Formula	Space group	Case	Functional	Remark	Result
reaction HI* → H* + I* on Ru(0001) precovered with 1.9 chd per nm²	-	1.59 nm² cell, chd: 1,3-cyclohexadiene	harmonic transition-state theory on rev-vdW-DF2	this method missed its lab check on clean surfaces' barriers; any barrier to entering the layer is left out; the saddle is mainly another motion than the bond's breaking	log10 of the reaction probability per collision from the gas (300 °C, if the layer doesn't block it) 0.0
intermediate in the gas-phase ligand-exchange reaction NbI5 + TiCl4 → NbClI4 + TiCl3I	-	in the singlet state, with the new bonds and those yet to be cleaved	PBE0-D3(BJ)//ωB97X-D3(BJ)	not checked against measurements	enthalpy at 298 K relative to the separated reactants -25.5 kJ/mol
clean Si(111)(2×2), adatom–rest-atom model	-	Cl atom (bonded to Hf; Cl-Hf 2.37 Å; one of 2 alike) of intact adsorbed HfCl4, surface coverage 0.65 nm⁻²	r2SCAN ΔSCF on r2SCAN+rVV10 geometries	its lab check passed, but had no case like this; the real surface's full reconstruction is left out; partly dissociated, with a bond stretched by over 18%; at best metastable, as a reacted form is lower	core-level Cl 2p3/2 binding energy (from the vacuum level of the adsorbate-free surface, calibrated to one measured line) 203.52 eV
RhSi (rhodium silicide)	Pnma	Re diffusing by the vacancy mechanism, substitutional on the Rh site, paired with a Rh vacancy, b < a < c setting	RPBE on r2SCAN geometries	the same calculation in r2SCAN missed its lab check	activation energy of diffusion at a fixed vacancy concentration 2.54 eV
MgSiO3 in non-crystalline form	-	reaction Mg-O + H2 → Mg-H + H-O of one molecule with one Mg-O bond, at one 1.91 Å bond picked for a low transition state, with the attacked Mg bonded to 5 O, and the leaving O to 1 Si and 2 Mg at angles of 88° and 170° to the bond, at the transition state	r2SCAN+rVV10	a learned potential made the glass; other bonds change too; the attacked bond doesn't fully break	distance from the attacked Mg to the leaving O 2.22 Å; distance from the attacked Mg to the molecule's attacking H 1.83 Å; distance from the molecule's attacking H to the transferred H 1.86 Å; distance from the leaving O to the transferred H 0.99 Å
BiSbTe3	P2/m	substitutional F on the Te site, ordered alloy, 1e, local environment 2Sb+4Bi, average bond 3.23 Å	DD-RSH-CAM	a charge may not be stable; a further charge may be stable; this method missed its lab check	highest stable charge 1 e; lowest stable charge -1 e
AlSb	F-43m	in shear on (111) along [1-10], other stresses relaxed	r2SCAN meta-GGA	-	shortest Al-Sb distance (among the unstrained crystal's neighbours, at the highest stress) 2.64 Å; longest Al-Sb distance (among the unstrained crystal's neighbours, at the highest stress) 2.75 Å
gas-phase reaction MoCp2 + Si(NH2)(OSiH3)3 → MoH(NHSi(OSiH3)3)Cp2	-	second reactant: a molecular model of an amino group on oxide; surface modeled: silicon oxynitride	r2SCAN-D4//ωB97X-D3(BJ)	not checked against measurements	activation enthalpy at 298 K (from separated reactants, singlet path) 20.5 kJ/mol
amorphous InZnO_x (In/Zn = 1/5)	-	O atom (bonded to 4 Zn; 3.56 Å from the defect) at interstitial H (charge -1; as a hydroxyl; nearest metals Zn at 2.3 Å, Zn at 2.5 Å, Zn at 2.5 Å, Zn at 2.5 Å and In at 2.8 Å)	HSE06 on r2SCAN geometries	such values missed their lab check; a learned potential made the glass; it may ionize in a larger cell; metals trap two of the electrons, and in HSE06 such forms are almost never as stable as charge +1; includes a lasting rearrangement of the glass	quadrupole coupling C_Q of ¹⁷O 2.71 MHz
Ni-Al compound Ni2Al3	P-3m1	Be diffusing by the vacancy mechanism, substitutional on the Ni site, paired with V_Ni	PBEsol on r2SCAN geometries	not checked against measurements	solute-vacancy binding energy (positive if they attract) 0.04 eV
amorphous Ga-Zn oxide (Ga:Zn = 1:5)	-	metal atom (of those within 4 Å) whose 1s level changes most at an O vacancy (charge +2)	LAK ΔSCF on r2SCAN geometries	not checked against measurements; a learned potential made the glass; some sites include a lasting rearrangement of the glass	scatter (1σ) of the core-level Ga 2p binding-energy shift (over 4 sites where that is Ga) 0.29 eV; scatter (1σ) of the core-level Zn 2p binding-energy shift (over 25 sites where that is Zn) 0.40 eV
bixbyite In2O3	-	substitutional Os on the In site, charge +1, spin 1, on the In site with 6 O at a mean 2.18 Å, about Ci symmetry, nucleus: In with 6 O at 2.12 to 2.29 Å, 3.36 Å from the atom with the most spin, mean of 2 alike	HSE06 hybrid DFT	-	quadrupole coupling eQVzz/h of ¹¹⁵In 163 MHz; field-gradient asymmetry η 0.72; net spin on the atom (in its Voronoi cell) 0.012 electrons; net s spin on the atom (in its PAW sphere) 0.008 electrons; net p spin on the atom (in its PAW sphere) 0.005 electrons; net d spin on the atom (in its PAW sphere) 0.001 electrons
interstitial H near the interface of GeO2 on Ge(001)	-	0.3 Å into the amorphous GeO2 from interface 2, bonded to 1 O at charge +1, bonded to 1 Ge at charge -1	HSE06 hybrid DFT	one site in one model; its rebonding leaves an atom further out short of a bond; this method missed its lab check	effective correlation energy U (charge 0) -1.22 eV
O interstitial near the amorphous HfO2/amorphous InGaZnO4 interface	-	distance 3.8 Å into a-HfO2 from interface 1, bonding: 3 Hf (q = +2), 1 Ga + 2 Hf + 1 In (q = -2)	HSE06 hybrid DFT	one site in one model; a metastable level; the defect moves or rebonds away from this site; its depth differs with its charge; this method missed its lab check	transition level above valence band of amorphous InGaZnO4 (-1/-2) 1.08 eV; transition level below conduction band of amorphous InGaZnO4 (-1/-2) 1.55 eV; transition level above valence band of amorphous HfO2 (-1/-2) 0.77 eV; transition level below conduction band of amorphous HfO2 (-1/-2) 4.79 eV
an extra Sb atom in amorphous AlN	-	charge +1, Fermi level at mid-gap, mean over cells' lowest sites	r2SCAN meta-GGA	not checked against measurements; a learned potential made the glass; the glass settled further in some cells	solution energy (against bulk Sb) 2.57 eV; solution energy (against a free Sb atom) 0.03 eV
In-Ga-Zn oxide (amorphous, 4:1:1 metal atomic ratio)	-	O atom (bonded to 1 In, 1 Ga and 1 Zn; 3.66 Å from the defect) at interstitial H (charge -1; as a hydroxyl; nearest metals In at 2.6 Å, In at 2.7 Å, In at 2.8 Å, Zn at 3.2 Å and In at 3.2 Å)	HSE06 on r2SCAN geometries	such values missed their lab check; a learned potential made the glass; it may ionize in a larger cell; metals trap two of the electrons, and in HSE06 such forms are almost never as stable as charge +1	quadrupole coupling C_Q of ¹⁷O 5.87 MHz
TiSi2(s) formation via TiI4(g) + 4 SiH2Cl2(g) → TiSi2(s) + 2 SiI2(g) + 8 HCl(g)	-	-	r2SCAN+rVV10//rev-vdW-DF2	this method missed its lab check, putting depositions too far uphill	electronic reaction energy 9.75 eV; reaction free energy with each gas at 1 bar (200 °C) 6.42 eV; reaction free energy with each gas at 1 bar (300 °C) 5.77 eV; reaction free energy with each gas at 1 bar (400 °C) 5.12 eV
bare hexagonal La2O3(0001)	-	B atom (in B2H6; bonded to 4 H, and to La of the surface) of reacted B2H6 (rearranged), coverage 0.83 per nm²	r2SCAN ΔSCF on r2SCAN+rVV10 geometries	not checked against measurements; other products may be lower	initial-state part of the B 1s shift (relative to B bonded to 4 H and B in gaseous B2H6) -2.00 eV
stibnite Sb2S3	Pnma	C on S's site, on the 4c site with 3 Sb neighbours at a mean 2.72 Å	HSE06 hybrid DFT	-	transition level above valence band (+2/0) 0.93 eV; transition level below conduction band (+2/0) 0.91 eV; transition level above valence band (0/-2) 0.97 eV; transition level below conduction band (0/-2) 0.86 eV
reaction Rh(cod)(Cp)* → Rh(Cp)* + cod* on Rh(111) precovered with 7.6 O per nm²	-	1.57 nm² cell, cod: 1,5-cyclooctadiene	optB88-vdW//rev-vdW-DF2	the same calculation in rev-vdW-DF2 missed its lab check on clean surfaces' barriers; the layer has a lower arrangement that the search missed; the saddle has no imaginary mode on a rigid slab; the search may have missed a lower arrangement of the layer; DFT didn't follow the whole path	energy of the transition state relative to the gas-phase reactant 0.24 eV
WC	P-6m2	dissolved Ga, rich limits set by the pure elements or spontaneous vacancies, ignoring other compounds	optB86b-vdW on r2SCAN geometries	not checked against measurements	equilibrium activation energy of diffusion as an interstitial, from its most stable site (W-rich) 5.28 eV; equilibrium activation energy of diffusion as an interstitial, from its most stable site (C-rich) 5.77 eV
bare AlN(10-10)	-	ordered monolayer of the carboxylic acid C12H22O2 (R-COOH → RCOO* + H*, R = undec-10-enyl, H* on a surface anion), 2.59 molecules per nm², 2 per cell	r2SCAN+rVV10 on rev-vdW-DF2 geometries	this kind of calculation missed its lab check; such changes were mostly too negative	change in work function on coating (the step in the vacuum level, with no band bending) -1.19 eV
surface reaction SiH3Cl_ad → SiH2Cl_ad + H_ad on Si-terminated NbSi2(10-12) in the presence of 9.1 coadsorbed Cl per nm²	-	surface cell area 1.53 nm²	harmonic transition-state theory on rev-vdW-DF2	this method missed its lab check on clean surfaces' barriers; the layer has a lower arrangement that the search missed; the surface itself rearranges; counts from the reactant's rearranged layer; the top may be too high, as its layer is in a higher form than the reactant's; the search may have missed a lower arrangement of the layer; may include a further rebuilding of the surface; the barrier may be far too high, as the top wasn't joined to the reactant; no saddle, as the path falls straight to the products	log10 of the reaction probability per collision from the gas (300 °C, if the layer doesn't block it) -7.7
amorphous InGaO_x (In/Ga = 1/1)	-	O atom (bonded to 1 In and 2 Ga at 1.85 to 2.14 Å), quenched sample no. 5, free of defects	r2SCAN meta-GGA	such values missed their lab check; a learned potential made the glass	quadrupole coupling C_Q of ¹⁷O -5.60 MHz; field-gradient asymmetry η 0.85